DFT results

Task: estimate the PET-OMat-S (machine-learned potential) result for KNaTa2O6 [Amm2].
Answer: volume 12.8 Å³ per atom

Q: What does r²SCAN give for BaZrO3 [R-3, rhombohedral]?
A: The K0 is 107 GPa.

Q: What does PBEsol give for NaAuSe [Cmme, orthorhombic]?
A: The mh* (harmonic average over directions) is 0.882 mₑ, the Voigt–Reuss–Hill shear modulus is 7.45 GPa, the VRH Young's modulus is 20.29 GPa, the Hill-averaged Poisson ratio is 0.361 and the longitudinal sound speed in the polycrystalline material is 2.312 km/s.

Task: estimate the revTPSS result for SnSi3Te8 [C2, monoclinic].
Answer: theoretical minimum direct band gap 1.232 eV

Q: What does AM05 give for In3Al2AsSb4 [C2, monoclinic] (remark: doubtful: it includes the strain energy of another functional's geometry)?
A: The ΔHf is -0.14 eV/atom.

Task: estimate the PET-OMat-S (machine-learned potential) result for Cr6IrRh [Pm-3, cubic] ((001) plane strained biaxially by +1%).
Answer: energy relative to the unstrained structure 3.237 meV per atom and mean in-plane normal stress in the tension-positive convention 4.073 GPa

Task: estimate the CHGNet 0.3.0 (machine-learned potential) result for CoWF6 [R-3, rhombohedral].
Answer: Voigt–Reuss–Hill shear modulus 11.54 GPa, VRH Young's modulus 30.81 GPa, C11 45.69 GPa, C12 11.98 GPa, C13 32.82 GPa and C33 59.14 GPa

Task: estimate the HSE06 result for Pb2SeS3 [Pma2, orthorhombic].
Answer: calculated density 6.652 g/cc, nearest-neighbor distance averaged over all atoms 2.449 Å, lattice constant a 7.632 Å, lattice constant b 6.217 Å and lattice parameter c 6.204 Å

Task: estimate the r²SCAN result for Ag2InF5 [Cmcm, orthorhombic].
Answer: average electron effective mass 0.51 mₑ

Q: What does r²SCAN give for CaVCrB6 [Imm2, orthorhombic] ((001) plane strained biaxially by +0.8%)?
A: The volume is 9.5 Å³ per atom.

Q: What does PBEsol give for SrCaLa2Ag2Se6 [Pm, monoclinic]?
A: The ΔHf is -1.54 eV/atom.

Task: estimate the PET-OMAD-S (machine-learned potential) result for Si13C [Imm2, orthorhombic].
Answer: ΔHf 0.07 eV/atom

Q: What does LDA give for AlCo3 [Pm-3m] (+3% biaxial strain in the (001) plane)?
A: The orbital magnetic moment μL of the most magnetic species is 0.090 Bohr magnetons.

Q: What does HSE12s give for TiCoNi2Ge2 [P4mm] (remark: doubtful)?
A: The volume is 14.3 Å³ per atom.

Task: estimate the MACE-MPA-0 (machine-learned potential) result for RuAg2Cu3 [P3m1, trigonal].
Answer: C44 34.94 GPa, Hill-averaged Poisson ratio 0.342, longitudinal sound speed in the polycrystalline material 4.368 km/s, isotropic aggregate VS 2.138 km/s and Debye temperature from elastic constants 293.6 K

Q: What does r²SCAN give for Sc4H11F [Cm, monoclinic]?
A: The average distance from the Sc site to its 11 nearest neighbors is 2.120 Å.

Q: What does HSE06 give for Sb2O3 [P63mc] (at 8 GPa)?
A: The lattice constant a is 7.278 Å, the lattice parameter c is 5.584 Å, the calculated density is 7.560 g/cc, the nearest-neighbor distance averaged over all atoms is 2.062 Å, the distance from antimony to the closest atom in its first coordination shell is 1.977 Å and the maximum first-shell bond length around antimony is 2.172 Å.
Experiment gives Sb2O3 (valentinite, Pccn) at ambient pressure a density of 5.7 g/cm³.

Q: What does MACE-MPA-0 (machine-learned potential) give for Mg4Mo3WN8 [Imm2, orthorhombic] ((001) plane strained biaxially by -3%)?
A: The volume is 9.7 Å³ per atom.

Task: estimate the LDA result for Pt3TaTeSe7 [Pm, monoclinic] (remark: doubtful: it includes the strain energy of another functional's geometry).
Answer: ΔHf -0.40 eV/atom

Q: What does r²SCAN give for hexagonal WO3 [P6/mmm, hexagonal]?
A: The average electron effective mass is 0.28 mₑ.
When WO3 (P21/c) is measured, the electron mass is 0.9 m_e (298 K, approximate value).

Q: What does optB88-vdW give for Rb2BaPtO4 [I-4m2, tetragonal] (remark: doubtful: a missing or small moment may come from starting with too little spin, or none)?
A: The mean density of states in a window of roughly ±0.2 eV centred on EF is 1.427 states/eV per atom.

Q: What does LMBJ give for BeSe [P-3m1, trigonal] (using the BeS cell parameters)?
A: The mh* (harmonic average over directions) is 0.458 mₑ.

Task: estimate the PBEsol result for CuGa2Te4 [P-42m].
Answer: volume 28.4 Å³ per atom

Task: estimate the GW (G0W0@HSE06) result for C2F6O [P2_1/m, monoclinic].
Answer: theoretical band gap 10.35 eV